{"formula": "monoclinic zirconium(IV) oxide", "case": "fluorine–gallium complex (FO–GaZr), charge -1, spin 1/2, on the O site with 3 Zr at a mean 2.09 Å, about C1 symmetry, nucleus: O with 3 Zr at 2.10 to 2.20 Å and 1 Ga at 2.27 Å, 2.27 Å from the atom with the most spin", "xc": "HSE", "remark": "this charge is never the stable one", "¹⁷O A-tensor eigenvalue of smallest magnitude [MHz]": -79.6, "intermediate-magnitude principal value of the ¹⁷O hyperfine tensor [MHz]": -80.0, "¹⁷O principal hyperfine coupling constant (largest in magnitude) [MHz]": -98.2, "core spin-polarisation contribution to A_iso(¹⁷O) [MHz]": 3.59}
{"formula": "alpha-aluminum(III) oxide", "case": "fluorine–magnesium complex (FO–MgAl), charge -1, spin 1/2, about C1 symmetry, nucleus: O with 4 Al at 1.85 to 1.98 Å, 1.87 Å from the atom with the most spin", "xc": "HSE", "remark": "this charge is never the stable one", "¹⁷O A-tensor eigenvalue of smallest magnitude [MHz]": -93.9, "intermediate-magnitude principal value of the ¹⁷O hyperfine tensor [MHz]": -94.0, "¹⁷O principal hyperfine coupling constant (largest in magnitude) [MHz]": -109, "core spin-polarisation contribution to A_iso(¹⁷O) [MHz]": 2.11}
{"formula": "monoclinic HfO2", "sg": "P21/c", "case": "Ta on Hf's site next to Zr on Hf's site, charge 0, spin 1/2, about C1 symmetry, nucleus: O with 1 Ta at 2.01 Å and 2 Hf at 2.08 to 2.13 Å, 2.01 Å from the atom with the most spin", "xc": "HSE", "¹⁷O A-tensor eigenvalue of smallest magnitude [MHz]": -1.43, "intermediate-magnitude principal value of the ¹⁷O hyperfine tensor [MHz]": 6.20, "¹⁷O principal hyperfine coupling constant (largest in magnitude) [MHz]": 8.81, "core spin-polarisation contribution to A_iso(¹⁷O) [MHz]": 0.04}
{"formula": "monoclinic gallium sesquioxide", "case": "nitrogen–lithium complex (N_{O}–Li_{i}), charge +1, spin 1/2, on the O site with 3 Ga at a mean 1.87 Å, about C1 symmetry, nucleus: O with 3 Ga at 1.81 to 1.94 Å, 2.94 Å from the atom with the most spin", "xc": "HSE", "¹⁷O A-tensor eigenvalue of smallest magnitude [MHz]": -0.54, "intermediate-magnitude principal value of the ¹⁷O hyperfine tensor [MHz]": -0.55, "¹⁷O principal hyperfine coupling constant (largest in magnitude) [MHz]": -13.2, "core spin-polarisation contribution to A_iso(¹⁷O) [MHz]": 3.33}
{"formula": "hafnium zirconate", "sg": "Pc", "case": "carbon–strontium complex (CO–SrHf), polar orthorhombic phase, Hf and Zr in alternate (001) planes, charge -1, spin 1/2, on the O site with 2 Hf and 1 Zr at a mean 2.11 Å, about C1 symmetry, nucleus: O with 2 Hf at 2.16 to 2.46 Å and 2 Zr at 2.18 to 2.19 Å, 2.65 Å from the atom with the most spin", "xc": "HSE", "¹⁷O A-tensor eigenvalue of smallest magnitude [MHz]": -9.84, "intermediate-magnitude principal value of the ¹⁷O hyperfine tensor [MHz]": -10.1, "¹⁷O principal hyperfine coupling constant (largest in magnitude) [MHz]": -23.1, "core spin-polarisation contribution to A_iso(¹⁷O) [MHz]": 3.31}